monoclinic Al₂Ag₂SSe₃ in C2 | HSEsol | onset of strong absorption (10 per μm): 3.855 eV | reflectance at 589 nm: 19.04 % | refractive index at 589 nm: 2.548 | extinction coefficient at 589 nm: 0.000 | refractive index at 193 nm: 2.375 | extinction coefficient at 193 nm: 1.470
triclinic TiTeSe₄O₁₂ in P-1 | GGA-PBEsol | onset of strong absorption (10 per μm): 2.995 eV | reflectance at 589 nm: 21.01 % | refractive index at 589 nm: 2.685 | extinction coefficient at 589 nm: 0.128 | refractive index at 193 nm: 1.700 | extinction coefficient at 193 nm: 1.330
Pb4Sn4Se2Te3S3 in Pm | HSE06 | onset of strong absorption (10 per μm): 1.127 eV | reflectance at 589 nm: 59.35 % | refractive index at 589 nm: 5.279 | extinction coefficient at 589 nm: 3.539 | refractive index at 193 nm: 1.203 | extinction coefficient at 193 nm: 1.964
monoclinic ScSbO₄ in P2₁/c | GGA-PBEsol | onset of strong absorption (10 per μm): 3.760 eV | reflectance at 589 nm: 15.05 % | refractive index at 589 nm: 2.268 | extinction coefficient at 589 nm: 0.000 | refractive index at 193 nm: 2.102 | extinction coefficient at 193 nm: 0.894
rhombohedral Bi₃Rh₄PS₄ in R3 | HSE06 | onset of strong absorption (10 per μm): 1.601 eV | reflectance at 589 nm: 49.68 % | refractive index at 589 nm: 4.808 | extinction coefficient at 589 nm: 2.117 | refractive index at 193 nm: 1.685 | extinction coefficient at 193 nm: 2.223
orthorhombic La₂OSe₂ in Cmcm | Hartree-Fock | onset of strong absorption (10 per μm): 8.524 eV | reflectance at 589 nm: 12.29 % | refractive index at 589 nm: 2.079 | extinction coefficient at 589 nm: 0.000 | refractive index at 193 nm: 2.360 | extinction coefficient at 193 nm: 0.000
orthorhombic Al₂MgGeN₄ in Amm2 | GGA-PBEsol | onset of strong absorption (10 per μm): 3.906 eV | reflectance at 589 nm: 17.04 % | refractive index at 589 nm: 2.404 | extinction coefficient at 589 nm: 0.068 | refractive index at 193 nm: 2.744 | extinction coefficient at 193 nm: 1.325
SrTi3O7 in P21/m | r2SCAN0 | onset of strong absorption (10 per μm): 5.860 eV | reflectance at 589 nm: 12.29 % | refractive index at 589 nm: 2.080 | extinction coefficient at 589 nm: 0.000 | refractive index at 193 nm: 3.095 | extinction coefficient at 193 nm: 0.791
triclinic Al₂K₂SeS₃ in P1 | MN12-SX | onset of strong absorption (10 per μm): 4.761 eV | reflectance at 589 nm: 11.61 % | refractive index at 589 nm: 2.034 | extinction coefficient at 589 nm: 0.000 | refractive index at 193 nm: 2.531 | extinction coefficient at 193 nm: 1.237
stannite HgCu₂GeS₄ | TASK | onset of strong absorption (10 per μm): 1.914 eV | reflectance at 589 nm: 28.58 % | refractive index at 589 nm: 3.097 | extinction coefficient at 589 nm: 0.748 | refractive index at 193 nm: 2.269 | extinction coefficient at 193 nm: 1.358
orthorhombic Au₂KPSe₄ in I222 | GGA-PBEsol | onset of strong absorption (10 per μm): 1.993 eV | reflectance at 589 nm: 32.16 % | refractive index at 589 nm: 3.507 | extinction coefficient at 589 nm: 0.606 | refractive index at 193 nm: 2.041 | extinction coefficient at 193 nm: 1.764
cubic PbRhTiLi in F-43m | r²SCAN | onset of strong absorption (10 per μm): 1.505 eV | reflectance at 589 nm: 57.64 % | refractive index at 589 nm: 4.902 | extinction coefficient at 589 nm: 3.384 | refractive index at 193 nm: 1.403 | extinction coefficient at 193 nm: 2.052
tetragonal CoC₄N₆ in P4₂/mnm | HSEsol | onset of strong absorption (10 per μm): 5.115 eV | reflectance at 589 nm: 7.348 % | refractive index at 589 nm: 1.744 | extinction coefficient at 589 nm: 0.000 | refractive index at 193 nm: 1.907 | extinction coefficient at 193 nm: 0.016
monoclinic Zn₈S₆TeSe in Pm | B1WC | onset of strong absorption (10 per μm): 3.912 eV | reflectance at 589 nm: 20.14 % | refractive index at 589 nm: 2.628 | extinction coefficient at 589 nm: 0.025 | refractive index at 193 nm: 3.425 | extinction coefficient at 193 nm: 1.793
orthorhombic Cu₂AgAsS₄ in Pmn2₁ | GGA-PBEsol | onset of strong absorption (10 per μm): 0.983 eV | reflectance at 589 nm: 31.54 % | refractive index at 589 nm: 3.268 | extinction coefficient at 589 nm: 0.936 | refractive index at 193 nm: 2.393 | extinction coefficient at 193 nm: 1.537
orthorhombic Bi₂OS₂ in Cmc2₁ | TASK | onset of strong absorption (10 per μm): 3.047 eV | reflectance at 589 nm: 27.32 % | refractive index at 589 nm: 3.190 | extinction coefficient at 589 nm: 0.000 | refractive index at 193 nm: 1.286 | extinction coefficient at 193 nm: 2.151
SrYCuSeTe2 in Cmcm | B3LYP | onset of strong absorption (10 per μm): 3.363 eV | reflectance at 589 nm: 24.11 % | refractive index at 589 nm: 2.929 | extinction coefficient at 589 nm: 0.002 | refractive index at 193 nm: 2.281 | extinction coefficient at 193 nm: 1.927
In3AgGa4S8 in P4/m | r²SCAN | onset of strong absorption (10 per μm): 1.204 eV | reflectance at 589 nm: 19.74 % | refractive index at 589 nm: 2.459 | refractive index at 193 nm: 2.011 | extinction coefficient at 193 nm: 1.861
orthorhombic MgCa₂TeS₂ in Immm | r²SCAN | onset of strong absorption (10 per μm): 3.538 eV | reflectance at 589 nm: 18.97 % | refractive index at 589 nm: 2.543 | extinction coefficient at 589 nm: 0.000 | refractive index at 193 nm: 2.455 | extinction coefficient at 193 nm: 1.918
Sb2SSe2 in C2/m | r2SCAN+D4 | onset of strong absorption (10 per μm): 1.261 eV | reflectance at 589 nm: 54.68 % | refractive index at 589 nm: 5.216 | extinction coefficient at 589 nm: 2.720 | refractive index at 193 nm: 0.990 | extinction coefficient at 193 nm: 1.603
monoclinic Zr₄CaSr₃O₁₂ in Pm | HSE06 | onset of strong absorption (10 per μm): 5.848 eV | reflectance at 589 nm: 11.20 % | refractive index at 589 nm: 2.006 | extinction coefficient at 589 nm: 0.000 | refractive index at 193 nm: 2.696 | extinction coefficient at 193 nm: 0.499
monoclinic Ag₂BeSiTe₂Se₂ in C2 | r²SCAN | onset of strong absorption (10 per μm): 2.376 eV | reflectance at 589 nm: 29.32 % | refractive index at 589 nm: 3.355 | extinction coefficient at 589 nm: 0.138 | refractive index at 193 nm: 1.931 | extinction coefficient at 193 nm: 1.950
orthorhombic Cd₈SeTe₇ in Pmm2 | M08-SO | onset of strong absorption (10 per μm): 3.538 eV | reflectance at 589 nm: 19.30 % | extinction coefficient at 589 nm: 0.000
monoclinic Ag₅NaAs₂S₈ in Pm | r²SCAN | onset of strong absorption (10 per μm): 2.132 eV | reflectance at 589 nm: 25.39 % | refractive index at 589 nm: 2.960 | refractive index at 193 nm: 2.126 | extinction coefficient at 193 nm: 1.075